[r²SCAN+rVV10 with HSE06 band edges] fcc Ag(110) contact to orthorhombic CaCl2(110), coincidence cell 4 (remark: this method failed a lab check: a barrier's change between two metals on one substrate): electron barrier = 2.33 eV, hole barrier = 4.72 eV
[r²SCAN+rVV10 with HSE06 band edges] fcc Ag(110) contact to orthorhombic Ag2BaSnS4(100) (remark: this method failed a lab check: a barrier's change between two metals on one substrate): electron barrier = 1.10 eV, hole barrier = 0.217 eV
[r²SCAN+rVV10 with HSE06 band edges] film of Ru(0001) on orthorhombic perovskite-structured CaSnO3(001): electron barrier = 0.675 eV
[r²SCAN with HSE06 band edges] Rh/Ga2AsP(001) metal-semiconductor junction (remark: this method failed a lab check: a barrier's change between two contacts on one III–V crystal; this method failed a lab check: a barrier's change between two nitrides or other such compounds on Si or Ge): electron barrier = 1.17 eV, hole barrier = 0.643 eV
[r²SCAN+rVV10 with HSE06 band edges] AlB2-type YSi2(11-20) contact to cubic Ge(111) (remark: this method failed a lab check: a barrier's change between two metals on one substrate): electron barrier = 0.776 eV, hole barrier = -0.105 eV
[r²SCAN+rVV10 with HSE06 band edges] Au(111) on Nb2O5(100) (B-type pentoxide structure): electron barrier = 0.458 eV
[r²SCAN+rVV10 with HSE06 band edges] bcc Ta(111) contact to orthorhombic BaNb2O6(021) (remark: this method failed a lab check: a barrier's change between two metals on one substrate): electron barrier = 0.261 eV, hole barrier = 4.08 eV
[r²SCAN+rVV10 with HSE06 band edges] I4/mcm Ta5Si3(211) on P4/nmm Ba2OTe(001) (remark: this method failed a lab check: a barrier's change between two metals on one substrate): electron barrier = 0.602 eV, hole barrier = 1.81 eV
[r²SCAN+rVV10 with HSE06 band edges] tetragonal CoSn2(110) contact to c-BN(110) (remark: this method failed a lab check: a barrier's change between two metals on one substrate): electron barrier = 2.47 eV, hole barrier = 3.32 eV
[r²SCAN+rVV10 with HSE06 band edges] NiAl(110)/ML phosphorene (remark: this method failed a lab check: a barrier's change between two contacts, against spectra): electron barrier = 0.445 eV, hole barrier = 1.07 eV
[r²SCAN+rVV10 with HSE06 band edges] tetragonal CuMnAs(100) contact to orthorhombic Ag3PS4(010) (remark: this method failed a lab check: a barrier's change between two metals on one substrate): electron barrier = 1.20 eV, hole barrier = 1.10 eV
[r²SCAN+rVV10 with HSE06 band edges] Fm-3m Ca(111) on Fm-3m CeO2(111) (remark: this method failed a lab check: a barrier's change between two metals on one substrate): electron barrier = 0.657 eV, hole barrier = 2.82 eV
[r²SCAN+rVV10 with HSE06 band edges] rock-salt PaN(111) contact to cubic SiC2N4(111) (remark: this method failed a lab check: a barrier's change between two metals on one substrate): electron barrier = 1.94 eV, hole barrier = 3.62 eV
[r²SCAN+rVV10 with HSE06 band edges] L12 NbIr3(110) contact to monoclinic Al2O3(100) (remark: this method failed a lab check: a barrier's change between two metals on one substrate): electron barrier = 2.42 eV, hole barrier = 4.22 eV
[r²SCAN+rVV10 with HSE06 band edges] P63/mmc Tm(0001) on R-3m KSmS2(0001) (remark: this method failed a lab check: a barrier's change between two metals on one substrate; 4f levels left out): electron barrier = 2.73 eV, hole barrier = 0.365 eV
[r²SCAN+rVV10 with HSE06 band edges] orthorhombic Co2Si(100) contact to cubic C(100) (remark: this method failed a lab check: a barrier's change between two metals on one substrate): electron barrier = 4.40 eV, hole barrier = 0.904 eV